First-principles data

Q: What does HSE06 give for the point defect Li<sub>i</sub> in cuprite (Cu<sub>2</sub>O)?
A: The distance from the Li atom to its nearest neighbour, O (charge +1) is 2.09 Å and the distance from the Li atom to its nearest neighbour, O (charge 0) is 2.06 Å.

Q: What does HSE06 give for the point defect Li<sub>i</sub> in hexagonal La<sub>2</sub>O<sub>3</sub> (P-3m1, No. 164) (remark: this charge state isn't settled)?
A: The distance from the Li atom to its nearest neighbour, O (charge -1) is 2.27 Å.

Task: estimate the HSE06 result for Li on Mg's site in MgAl2O4 spinel (Fd-3m).
Answer: distance from the Li atom to its nearest neighbour, O (charge +1) 1.80 Å, displacement of the Li atom from the lattice site (charge +1) 0.39 Å, distance from the Li atom to its nearest neighbour, O (charge 0) 1.87 Å, displacement of the Li atom from the lattice site (charge 0) 0.29 Å, distance from the Li atom to its nearest neighbour, O (charge -1) 1.95 Å and displacement of the Li atom from the lattice site (charge -1) 0.00 Å

Task: estimate the HSE06 result for interstitial Li in ZrO2 (Pca21).
Answer: distance from the Li atom to its nearest neighbour, O (charge +1) 1.78 Å and distance from the Li atom to its nearest neighbour, O (charge 0) 1.79 Å

Task: estimate the DD-RSH-CAM result for the point defect Li<sub>Ga</sub> in β-Ga<sub>2</sub>O<sub>3</sub> (C2/m, No. 12) (4i Wyckoff site, 4 O neighbours, mean distance 1.85 Å) (remark: this charge state isn't settled).
Answer: distance from the Li atom to its nearest neighbour, O (charge 0) 1.86 Å, displacement of the Li atom from the lattice site (charge 0) 0.18 Å, distance from the Li atom to its nearest neighbour, O (charge -1) 1.85 Å, displacement of the Li atom from the lattice site (charge -1) 0.18 Å, distance from the Li atom to its nearest neighbour, O (charge -2) 1.88 Å and displacement of the Li atom from the lattice site (charge -2) 0.03 Å

Task: estimate the HSE06 result for the point defect Li<sub>i</sub> in α-SnO (P4/nmm, No. 129).
Answer: distance from the Li atom to its nearest neighbour, O (charge +1) 2.14 Å

Q: What does r2SCAN give for the point defect Li<sub>Si</sub> in quartz (SiO<sub>2</sub>) (P3<sub>2</sub>21, No. 154) (remark: this charge state isn't settled)?
A: The distance from the Li atom to its nearest neighbour, O (charge -2) is 1.82 Å, the displacement of the Li atom from the lattice site (charge -2) is 0.16 Å, the distance from the Li atom to its nearest neighbour, O (charge -3) is 1.87 Å and the displacement of the Li atom from the lattice site (charge -3) is 0.23 Å.

Q: What does DD-RSH-CAM give for the point defect Li<sub>Hf</sub> in m-HfO<sub>2</sub>?
A: The distance from the Li atom to its nearest neighbour, O (charge -3) is 1.93 Å and the displacement of the Li atom from the lattice site (charge -3) is 0.25 Å.

Task: estimate the DD-RSH-CAM result for the point defect Li<sub>In</sub> in zinc indium gallium oxide (ZnInGaO<sub>4</sub>) (R3m, No. 160) (remark: this charge state isn't settled).
Answer: distance from the Li atom to its nearest neighbour, O (charge +2) 1.84 Å, displacement of the Li atom from the lattice site (charge +2) 0.77 Å, distance from the Li atom to its nearest neighbour, O (charge +1) 1.90 Å, displacement of the Li atom from the lattice site (charge +1) 0.58 Å, distance from the Li atom to its nearest neighbour, O (charge -1) 1.95 Å and displacement of the Li atom from the lattice site (charge -1) 0.36 Å

Q: What does HSE06 give for the point defect Li<sub>i</sub> in rutile TiO<sub>2</sub>?
A: The distance from the Li atom to its nearest neighbour, O (charge +1) is 1.78 Å and the distance from the Li atom to its nearest neighbour, O (charge 0) is 1.78 Å.

Q: What does r2SCAN give for the point defect Li<sub>i</sub> in cubic Sc<sub>2</sub>O<sub>3</sub> (Ia-3, No. 206) (remark: this charge state isn't settled)?
A: The distance from the Li atom to its nearest neighbour, O (charge -1) is 2.00 Å, the distance from the Li atom to its nearest neighbour, O (charge -2) is 1.93 Å and the distance from the Li atom to its nearest neighbour, O (charge -3) is 1.91 Å.

Task: estimate the r2SCAN result for interstitial Li in ZrSiO4 (I41/amd).
Answer: distance from the Li atom to its nearest neighbour, O (charge 0) 1.84 Å